Simulation summary

crystal & system & functional & remark & adsorption energy (negative if bound) [eV] \\
\hline
PtF6 adsorbed on silicon-terminated PtSi(011) (lattice axes b < a < c) with a precoverage of 5.1 F per nm² & in-plane cell area 1.58 nm² & optB88-vdW//rev-vdW-DF2 & the same calculation in rev-vdW-DF2 missed its lab check on clean surfaces; the surface itself rearranges; an adsorbed state may be short-lived & -4.37 \\